DFT results

Compound, Symmetry, Method, Mixing energy relative to LaVO₄ and LaTaO₄ in the I41/amd structure [meV atom⁻¹]
La2TaVO8, I-4m2, vdW-DF-cx, 2.814